First-principles data

When MnFeVTe3 in R3m is calculated with r²SCAN, the density is 6.48 g/cm³, the energy above the lowest-energy combination of other phases is 117 meV per atom and the E_coh per atom is 3.58 eV/atom.
When Fe3NiBeSi3 in R3 is calculated with r²SCAN, the density is 6.22 g/cm³, the energy above the lowest-energy combination of other phases is 32 meV per atom, the E_coh per atom is 4.85 eV/atom and the D(EF) is 0.34 per eV per atom.
When monoclinic sodium cobalt silicate is calculated with r2SCAN+U, the density is 3.24 g/cm³ and the energy above the lowest-energy combination of other phases is -12 meV per atom.
When α-uranium disilicide is calculated with GGA-PBE, the density is 9.02 g/cm³, the E_coh per atom is 5.47 eV/atom and the D(EF) is 1.20 per eV per atom. In the lab, USi2 (I41/amd) shows a density of 8.98 g/cm³ (body-centred tetragonal, theoretical density).
When Li3CuS2 in P-4m2 is calculated with GGA-PBE, the density is 2.76 g/cm³, the energy above the lowest-energy combination of other phases is 19 meV per atom and the E_coh per atom is 3.45 eV/atom.
We ran GGA-PBE on cadmium telluride (CdTe) in Cmcm and found that its density is 4.87 g/cm³, its energy above the lowest-energy combination of other phases is 128 meV per atom and its E_coh per atom is 1.92 eV/atom. When CdTe (F-43m) is measured, the density is 5.85 g/cm³ (polycrystal, hot-pressed). When CdTe (β, F-43m) is measured, the cohesive energy is 2.08 eV per atom (298 K).
We ran r2SCAN+rVV10 on GaRuO4 in I4_1md and found that its density is 6.35 g/cm³, its energy above the lowest-energy combination of other phases is 1 meV per atom and its E_coh per atom is 5.04 eV/atom.
When Tl3CoCl5 in P222_1 is calculated with r2SCAN+U+rVV10, the density is 5.88 g/cm³ and the energy above the lowest-energy combination of other phases is 36 meV per atom.
We ran GGA-PBE on Li2MnSb in Fm-3m and found that its density is 4.65 g/cm³, its energy above the lowest-energy combination of other phases is 356 meV per atom, its E_coh per atom is 2.54 eV/atom and its D(EF) is 0.57 per eV per atom.
We ran r²SCAN on zinc diarsenide (ZnAs2) in I4_122 and found that its density is 5.55 g/cm³ and its E_coh per atom is 2.55 eV/atom. In the lab, ZnAs2 (P21/c) shows a density of 5.08 g/cm³.
We ran r2SCAN+D4 on AsOBr3 in Pnma and found that its density is 3.55 g/cm³.
When Li2CuP in F-43m is calculated with r²SCAN, the density is 3.80 g/cm³, the energy above the lowest-energy combination of other phases is 78 meV per atom and the E_coh per atom is 3.17 eV/atom.